Calculated properties

HSE06 run on monoclinic hafnium oxide in P2_1/c, nitrogen on the oxygen site neighboring strontium on the hafnium site finished: M_tot (q = +3) = 0 Bohr magnetons, M_tot (q = +2) = 1 Bohr magnetons, M_tot (q = -1) = 0 Bohr magnetons, M_tot (q = -3) = 0 Bohr magnetons
HSE06 run on 4H-SiC in P63mc, Sc on Si's site next to Sc on Si's site finished: M_tot (q = -1) = 1 Bohr magnetons, M_tot (q = -2) = 0 Bohr magnetons
HSE06 run on α-Al2O3 in R-3c, Zr on Al's site next to interstitial H finished: M_tot (q = +2) = 0 Bohr magnetons, M_tot (q = 0) = 0 Bohr magnetons, M_tot (q = -1) = 1 Bohr magnetons, M_tot (q = -2) = 2 Bohr magnetons
HSE06 run on monoclinic ZrO2 in P21/c, Ca on Zr's site next to Ti on Zr's site (remark: the host may rearrange around Ca_Zr–Ti_Zr(+1); a lower state of Ca_Zr–Ti_Zr(+1) may be missing) finished: M_tot (q = +1) = 1 Bohr magnetons